Computed values

| crystal | symmetry | case | functional | remark | result |
|---|---|---|---|---|---|
| HfTiNi2Si2 | R3m, #160 | - | MACE-MPA-0 (machine-learned potential) | - | atomic volume 15.2 Å^3/atom |
| Fr2KCl3 | P-3m1, #164 | - | HSE06 hybrid DFT | - | E_f -1.99 eV atom⁻¹ |
| K3YCl6 | R-3, #148 | Se on the Cl site, substituted fraction x = 1/24 | DD-PBE0 | doubtful | calculated largest eigenvalue gap in the neighborhood of the Fermi level 4.096 eV |
| Ag5Al2(10-11) slab | R-3m, #166 | film thickness 10.0 Å | vdW-DF-C09 | doubtful: the cells may differ in a second way, such as a distortion that only some of them made, so their differences needn't come from the stated change | DOS within ~0.2 eV of E_F 0.321 states/eV per atom |
| MnNi2Cu(100) slab | I4/mmm, #139 | film thickness 3.6 Å | GGA-PBEsol | - | WF 4.74 eV |
| C-type Lu2Si2O7 | - | Ag on the Si site, substituted fraction x = 1/6 | r2SCAN+D3(BJ) | - | total spin magnetic moment of the cell 1 Bohr magnetons; highest spin magnetic moment among all atomic sites 0.507 Bohr magnetons |
| Mg3Ge2(100) slab | P43212, #96 | film thickness 8.0 Å | GGA-PBEsol | - | surface energy σ 0.71 J/m^2 |
| Ti4VC2N3 | R3m, #160 | As on the N site (site 3 of 3), substituted fraction x = 1/12 | SOGGA11 | doubtful: it includes the strain energy of another functional's geometry | substitution energy E_sub 4.00 eV |
| In8SeS7 | Pm | - | r2SCAN meta-GGA | - | lattice constant a 4.730 Å; unit-cell edge length b 3.984 Å; unit-cell parameter c 21.41 Å |
| Hf2ZrS4Se2 | Cm | sheet, 1 layer | MGGAC | doubtful | valence band maximum below the vacuum level 6.65 eV |
| cinnabar (HgS) | P3221, #154 | As on the Hg site, with 16.7% arsenic | r2SCAN+rVV10 | - | lattice constant a 4.234 Å; unit-cell parameter c 9.332 Å; ⟨d_NN⟩ (dopant site, 2-fold coordination) 2.244 Å; lattice volume change on a per-atom basis -0.719 % |
| C40 TaSi2 | P6422 | Na substituting for Si, 5.56% Na | r2SCAN meta-GGA | - | DOS within ~0.4 eV of E_F 0.278 states/eV per atom |
| Cd3Zn5Te8 | R3m, #160 | neutral Cd on the Zn site (site 5 of 5), supercell of 48 atoms | HSE06 hybrid DFT | - | calculated largest eigenvalue gap in the neighborhood of the Fermi level 1.659 eV; calculated energy separation between the highest filled and lowest empty states 1.659 eV |
| Ag2CdSiS2Se2 | C2, #5 | Ca on the Ag site, substituted fraction x = 1/8 | r2SCAN meta-GGA | - | calculated largest eigenvalue gap in the neighborhood of the Fermi level 1.033 eV; calculated energy separation between the highest filled and lowest empty states 0.000 eV |
| Ti2Mo3(100) slab | C2/m, #12 | film thickness 6.3 Å | GGA-PBEsol | - | WF 3.43 eV |
| InSbO3 | R3m, #160 | Pb on the Sb site, substituted fraction x = 1/7 | HSE06 hybrid DFT | - | lattice constant a 5.954 Å; unit-cell parameter c 7.739 Å; ⟨d_NN⟩ (dopant site, 3-fold coordination) 2.168 Å; lattice volume change on a per-atom basis -0.022 % |
| CdInGaO4 | Cm | neutral O vacancy (next to 1 Cd, 1 Ga and 2 In), 28-atom cell, from the pure elements | vdW-DF-cx | doubtful: it includes the strain energy of another functional's geometry | formation energy 3.20 eV |
| Hf2ZrAlN | Cmc21, #36 | - | r2SCAN meta-GGA | - | K_0 156 GPa |
| PtTa2S6 | C2/m | sheet, 1 layer | r2SCAN+D3(BJ) | - | DOS within ~0.2 eV of E_F 0.112 states/eV per atom |
| SrW4O12 | Im-3m | neutral O interstitial, 34-atom cell, from the pure elements | OFR2 | doubtful: it includes the strain energy of another functional's geometry | formation energy 4.07 eV |
| Na2PbI4 | Cmmm, #65 | - | SOGGA11 | doubtful: it includes the strain energy of another functional's geometry | E_f -0.88 eV atom⁻¹ |
| Cs2In2As2S | - | (110) surface slab, ~12 Å thick, indexed on the ordered crystal's axes, outermost Cs replaced by Rb | GGA-PBEsol | - | calculated smallest valence-to-conduction band gap at the same k-point 1.131 eV |
| ZnTiNb2O8 | P2, #3 | neutral missing O atom (site 2 of 4), supercell of 24 atoms | r2SCAN+D3(BJ)-ATM | - | total spin magnetic moment of the cell 2 Bohr magnetons; highest spin magnetic moment among all atomic sites 0.572 Bohr magnetons |
| PdAuIn2(110) slab | Fm-3m, #225 | film thickness 11.7 Å | rev-vdW-DF2 | doubtful | DOS within ~0.2 eV of E_F 0.338 states/eV per atom |
| TiCu3S4 | I-42m, #121 | - | OFR2 | - | DOS within ~0.4 eV of E_F 0.733 states/eV per atom |
| Pd5Au2Ag | Pbam, #55 | Cd on the Ag site, substituted fraction x = 1/4 | r2SCAN+SOC | - | DOS within ~0.4 eV of E_F 0.953 states/eV per atom |
| MgIn3Sn2(010) slab | Cmmm, #65 | film thickness 7.1 Å | GGA-PBEsol | - | WF 4.09 eV |
| MnHgTe2(11-20) slab | R-3m, #166 | film thickness 3.8 Å | HSE06 hybrid DFT | doubtful: it includes the strain energy of another functional's geometry | surface energy σ -0.17 J/m^2 |
| BaV2F6(11-20) slab | P-31m, #162 | film thickness 11.0 Å | HSE06 hybrid DFT | not the ground state | magnetization M 0.67 μ_B/atom |
| TiAgIn(11-20) slab | P63/mmc, #194 | film thickness 7.0 Å | PET-OMAD-S (machine-learned potential) | - | surface energy σ 1.24 J/m^2 |
| V2Se | P4/nmm | sheet, 3 layers | r2SCAN meta-GGA | - | WF 4.08 eV |
| Sc6O | P-31m, #162 | neutral missing O atom, supercell of 28 atoms, under scandium-rich conditions | WC | doubtful: it includes the strain energy of another functional's geometry | formation energy 0.03 eV |